DFT results

LDA gives TiNiSi-type MnCoSi(010) surface (d_slab = 5.4 Å) a work function of 4.70 eV.

PBE gives a neutral Zr vacancy (6-fold site) in Zr3Hf3N8 (space group Imm2) (28-atom cell) (remark: doubtful) a total spin moment m_s of the cell of 1.974 Bohr magnetons.

WC predicts that wurtzite ZnTe(11-20) surface (d_slab = 8.7 Å) has an ionization potential (IP) of 5.42 eV. Experiment gives ZnTe (cubic) an ionisation energy of 5.76 eV (298 K, photoelectric threshold).

PBEsol predicts that a neutral carbon vacancy (VC) in C (space group Fd-3m) (54-atom cell, μ_i = μ_i(pure element)) (remark: doubtful: it includes the strain energy of another functional's geometry) has a formation enthalpy of 6.49 eV. In the lab, C (graphite, P63/mmc) shows a vacancy formation energy of 7 eV (experimental estimate).

PBE predicts that the neutral carbon interstitial (C_i) in A15 Ta3Ge (supercell of 32 atoms, under tantalum-rich conditions) has a formation enthalpy of 1.21 eV.

r2SCAN predicts that a neutral Ga vacancy in LuGa3 (space group Pm-3m) (32-atom cell, Ga-rich) (remark: doubtful) has a formation enthalpy of 0.96 eV.

LDA predicts that PdNiSi2 (space group Pmm2) (remark: doubtful: it includes the strain energy of another functional's geometry) has an E_form of -0.51 eV per atom.

PBE0@PBE predicts that the (110) surface of rock-salt SrS (space group Fm-3m) (6.4 Å film) has a calculated direct band gap of 3.021 eV. In the lab, bulk SrS (NaCl structure, Fm-3m) shows a smallest direct gap of 4.83 eV (2 K, at X).

MS2 predicts that the (001) surface of TiGeO4 (space group I41/a) (10.2 Å film) (remark: doubtful: it includes the strain energy of another functional's geometry) has a surface energy σ of 0.40 J/m².

PBEsol gives GaAlNAs (space group P3m1) a density of electronic states g(E) within roughly 0.4 eV on either side of the Fermi level of 0.094 states/eV per atom.

PET-OMAD-S (machine-learned potential) predicts that NbV2Si6 (space group C222) has a lowest optical-branch frequency at the BZ center (negative for an imaginary mode) of 157.6 1/cm.

r2SCAN predicts that Bi substituting for Mg in MgF2 (space group Imma) (1 in 8) (remark: doubtful: it includes the strain energy of another functional's geometry) has an energy of substitution of 6.37 eV.

MACE-MPA-0 (machine-learned potential) predicts that CoPd3Ag5Sn3 (space group P3m1) has a C11 of 142.9 GPa, a C12 of 79.37 GPa, a C13 of 60.63 GPa, a C33 of 138.0 GPa, a C44 of 12.33 GPa and a highest Γ-point phonon frequency of the simulation cell of 164.8 1/cm.

PBEsol gives a substitutional carbon impurity at the boron site (CB) in hexagonal RhB (1 of 16 replaced) (remark: doubtful) an energy of substitution of 2.66 eV.

r2SCAN+D3(BJ)-ATM gives a neutral antimony vacancy defect (VSb) (next to 2 Ga and 2 In) in InGa3Sb3As (space group Amm2) (32-atom host supercell) (remark: doubtful) a total spin moment m_s of the cell of 0.000 Bohr magnetons and a largest local magnetic moment (spin contribution) of 0.000 Bohr magnetons.

MACE-MPA-0 (machine-learned potential) gives MoGeSi (space group I4mm) (remark: without LO-TO splitting) a highest optical phonon frequency at Γ of 317 1/cm.